Simulation summary

According to rev-vdW-DF2, the band of the O-H stretch of weakly hydrogen-bonded OH bonded to Si (the higher in wavenumber of 2 such; 3 modes per cell) at the reacting site before the step O-H* + Hf(OiPr)4 → O-Hf(OiPr)3* + iPrOH on SiO2(101) (α-cristobalite, 4.9 single silanols/nm²) (cell area 1.6 nm²) (remark: such values missed their lab check in r2SCAN+rVV10) has a harmonic vibrational frequency (intensity-weighted average) of 3622 cm^-1.